DFT results

crystal, space group, case, method, remark, result
CoPtTi2Si4, Pm, -, MACE-MPA-0 (machine-learned potential), doubtful: it relaxed to a cell whose proportions differ from the given one's by over 8%, min. optical phonon freq. at Γ (imag. as negative) 91.07 cm-1
Au2AsSe, R-3m, -, MS-B86bl, -, N(E) within ~0.2 eV of EF 0.461 states/eV per atom; Fermi velocity averaged over the Fermi surface 8.440 10⁵ m/s
TiRuBr6, P-31m, +0.5% biaxial strain parallel to (0001), r²SCAN+rVV10, -, atomic volume 27.4 Å³/atom
Mo4Te5S3, Cm, sheared by +1.5% between the [001] and [010] axes, HSE06 hybrid DFT, -, calculated direct band gap 1.388 eV
CoPtPdNi5, P4/mmm, uniaxial strain ε = +1% along [110], DFT (PBEsol), -, "N(E) within ~0.2 eV of EF 1.415 states/eV per atom; DOS spin polarization near EF -69.38 %; maximum site-projected spin moment 1.868 μB; total energy per atom referenced to zero strain 0.796 meV/atom; uniaxial stress (+ tensile, − compressive) 2.241 GPa"
pyrite-type MgTe2, -, -, DFT (PBEsol), doubtful, one-third of the trace of the high-frequency dielectric tensor 11.04; directionally averaged long-wavelength refractive index 3.323
Ir3RuTe8, R-3, -, SevenNet-0 (machine-learned potential), -, VRH shear modulus G 35.71 GPa; E_VRH 97.59 GPa; elastic tensor component C11 170.5 GPa; elastic tensor component C12 98.92 GPa; elastic tensor component C13 97.27 GPa; elastic tensor component C33 168.1 GPa
ZnHg4Se2Te3, I-4m2, "(001) biaxial strain, ε∥ = +1%, ε⊥ = 0", r2SCAN meta-GGA, -, mean nearest-neighbour distance 2.723 Å; minimum first-shell distance around Se 2.722 Å; largest Se–ligand distance in the first coordination shell 2.724 Å
Ti5TaCo6, Cmmm, -, EAM (force field), without LO-TO splitting, highest-frequency Γ mode without LO–TO splitting 303 cm-1
BaSrCu3O5, C2/m, C2/m order with 100% unlike pairs, SevenNet-l3i5 (machine-learned potential), -, formation enthalpy -1.43 eV/atom
RaCrS2, P4/nmm, ISPIN = 1, r2SCAN meta-GGA, -, N(E) within ~0.4 eV of EF 1.438 states/eV per atom; E − E(FM start) 2342 meV per Cr atom
C2H6Hg, P2_1/c, -, HSE06+D3, -, calculated direct band gap 5.368 eV
AgSbTe2, Cmmm, -, DFT-LDA, -, N(E) within ~0.2 eV of EF 0.421 states/eV per atom
KOsOCl4, C2/m, uniaxial strain ε = -0.8% along [010], r²SCAN+D3(BJ), -, atomic volume 22.0 Å³/atom
UCu2Si2, P4/nmm, -, MACE-MPA-0 (machine-learned potential), -, elastic tensor component C11 193.4 GPa; elastic tensor component C12 80.34 GPa; elastic tensor component C13 107.9 GPa; elastic tensor component C33 160.6 GPa; elastic tensor component C44 -8.09 GPa
FePtPd3Cu3, Pmm2, -, EAM (force field), without LO-TO splitting, highest-frequency Γ mode without LO–TO splitting 241 cm-1